Calculated properties

We ran HSE06 ΔSCF on r²SCAN+rVV10 geometries on a surface O atom (bonded to H and Ge, and to Zn of the adsorbate; donating an H bond to O; level with the adsorbate-free surface's top heavy atom) beside reacted ZnEt2 (split into C2H6OZn (with OH from the slab, on O) and C2H5 (on Ge)) on dimerized Ge(100) (2×1) fully covered by OH/H pairs, one per dimer, with the OH groups in line along one side of the row (coverage 0.78 per nm²) (remark: its lab check passed, but had no case like this; other products may be lower) and found that its binding energy Eb of the oxygen 1s level with respect to the vacuum level of the surface without adsorbates (calibrated to one measured line) is 536.45 eV.
When a Ga atom (neighbours O at 1.87, 1.89 and 1.90 Å; nearest metal Zn at 2.77 Å; 1.71 Å from the defect) with the most spin in its sphere at an O vacancy holding one H (charge 0; as H on metal; the missing O was bonded to 2 Ga and 1 Zn; nearest metals Ga at 1.7 Å, Ga at 2.0 Å, Zn at 2.1 Å, Zn at 2.5 Å and Zn at 3.4 Å) in a-GaZnO (Ga:Zn = 1:2) is calculated with r2SCAN (remark: a learned potential made the glass; this form is never the stable one in HSE06), the local s spin magnetization inside the PAW sphere is 0.108 electrons, the on-site p spin magnetisation within the PAW radius is 0.098 electrons and the d-orbital spin population in the atom's PAW sphere is 0.006 electrons.
We ran r²SCAN on r²SCAN+rVV10 geometries on a surface Ir atom (bonded to 9 Ir, and to C and Co of the adsorbate; 0.3 Å above the adsorbate-free surface's top heavy atom; one of 2 alike) beside reacted dicobalt hexacarbonyl tert-butylacetylene (split into C10H9Co2O4 (on Ir), 2 × CO (on Ir) and H (on Ir)) on clean (111) surface of iridium (coverage 0.63 per nm²) (remark: other products may be lower) and found that its Ir Bader charge (ground state) is 0.06 e and its q_Bader(Ir) with the core hole (hole charge included) is -0.08 e.
We ran RPBE//rev-vdW-DF2 on Al(N(CH3)2)Br(ads) → AlBr(ads) + N(CH3)2(ads) on D0₂₃ ZrAl3(110) (Al-terminated) and found that its forward activation barrier from the adsorbed reactant is 0.79 eV.
We ran rev-vdW-DF2 on the band of the Zn-S stretch of SH bonded to Hf and Zn (mixed with the antisymmetric Hf-Cl stretch of Cl bonded to Hf; 2 modes per cell) at the reacting site after the step S-H* + HfCl4 → S-HfCl3* + HCl on zincblende ZnS(110) surface with one H2S adsorbed per surface Zn atom and 1/3 of the molecules dissociated to SH + H (1.2 nm² cell) (remark: the product may have lower forms) and found that its intensity-weighted centroid of the harmonic frequencies is 310 cm⁻¹.
When a Fe-on-Al substitution (Fe_Al) in sapphire (aluminum oxide) (charge +1, 2 unpaired electrons, no free-carrier scattering, 1e20 defects/cm³, averaged over directions) is calculated with HSE06 (partly with r²SCAN force constants) + T-matrix and Boltzmann transport (remark: the same calculation in r2SCAN missed its lab check on dopants that give free carriers; leaves out scattering by the defect's spin or reorientation; the change in the bonds probably reaches beyond the atoms calculated), the lattice thermal conductivity κL at 300 K in the mass-only approximation for defect scattering is 34.6 W/(m K).
When boron nitride (BN) in #194 (layered hexagonal structure, in shear on (10-10) along [-12-10], other stresses relaxed) is calculated with rev-vdW-DF2 (remark: past the first instability in r2SCAN+rVV10), the true shear stress τ at γ = 24.5% is 73.5 GPa, the true shear stress τ at γ = 28% is 80.6 GPa, the true shear stress τ at γ = 31.5% is 86.0 GPa, the true shear stress τ at γ = 35% is 89.3 GPa, the true shear stress τ at γ = 38.5% is 90.4 GPa and the true shear stress τ at γ = 42% is 88.9 GPa.
We ran rev-vdW-DF2 on the reaction Mo(CH2CHCH2)Cp(CO)2* → MoCp(CO)2* + CH2CHCH2* on Mo(321) precovered with 1.8 (Cp) per nm² (1.67 nm² cell) (remark: this method missed its lab check on clean surfaces' barriers; the barrier may be far too high, as the path may not begin at the reactant's lowest pose; DFT didn't follow the whole path) and found that its ETS relative to the gas-phase reactant is -4.30 eV.
We ran r2SCAN on a Ga atom (neighbours O at 1.83, 1.83 and 1.88 Å; H at 1.62 and 2.17 Å; nearest metal Ga at 3.05 Å; 1.62 Å from the defect) at an O vacancy holding two H (charge 0; as two H on metals; the missing O was bonded to 3 Ga; nearest metals Ga at 1.7 Å, Ga at 1.9 Å, Ga at 2.3 Å, Ga at 3.3 Å and Ga at 3.4 Å) in amorphous Ga-Zn oxide (Ga:Zn = 5:1) (remark: such values missed their lab check; a learned potential made the glass) and found that its gallium-71 quadrupolar coupling C_Q is 18.8 MHz and its quadrupolar asymmetry parameter ηQ is 0.48.
We ran r²SCAN+rVV10 on the etch step (*Si)(*SiH)2SiBr + H2O(g) → (*Si)(*SiH)SiBr(OH) + *SiH2 (H2O breaking the Si-Si chain bond) on Si(110), with one H on each top Si atom (1.25 nm² cell) (remark: this method missed its lab check on barriers) and found that its activation energy Ea with respect to the adsorbed reactant state is 2.41 eV, its saddle-point energy relative to the separated-reactant asymptote is 2.22 eV and its reverse barrier is 1.57 eV.
We ran r²SCAN+rVV10 on a monolayer of In2Se2Te adopting the α-In2Se3 structure, layer sequence Te–In–Se–In–Se from top to bottom (the polar form is the one with its fourfold metal below, uniform polarization reversal at fixed lattice, starting with the fourfold metal below and sixfold above, s is the path length over all atoms) (remark: not checked against measurements; rough, as the gap is nearly or fully closed) and found that its electrostatic potential difference at s = 5.07 Å (top vacuum minus bottom vacuum) is 1.52 V.
We ran harmonic transition-state theory on r²SCAN+rVV10//rev-vdW-DF2 on the conversion of adsorbed HCOOH to adsorbed HCOO plus adsorbed hydrogen on Ru(0001) covered beforehand by 2.9 TMM per nm² (1.02 nm² cell, tmm: trimethylenemethane) (remark: the same calculation in rev-vdW-DF2 missed its lab check on clean surfaces' barriers; the barrier may be too high, as the path starts above the reactants' lowest state; any barrier to entering the layer is left out) and found that its log10 of the reactive sticking probability at 300 °C, assuming no blocking by the layer is -0.8.